## amorphous InGaZnO4 of low density (5.53 g/cm³), Zn atom (bonded to 4 O at 1.91 to 2.03 Å) (the higher in coupling of 2 such), defect-free, quenched sample 1
HSE06 on r²SCAN geometries results
remark: such values missed their lab check; a learned potential made the glass
C_Q(⁶⁷Zn): -14.6 MHz